Computed values

HfTaW2C4 (hafnium tantalum tungsten carbide) [Cmmm] by hybrid DFT (HSE06) => density of states within about 0.2 eV of the Fermi level 0.282 states/eV per atom
TaMoAsP [Imm2] by PET-OMat-S (machine-learned potential) => bulk modulus 189 GPa